Computed values

La2Cr2C3 (space group C2/m), Cu substituting for Cr, 1 in 8 by r2SCAN+rVV10 => ΔE_sub 1.03 eV
CaIrInGa2Al (space group Pmma), Zr substituting for Ca, 1 in 4 by PET-OMAD-S (machine-learned potential) => ΔE_sub 0.78 eV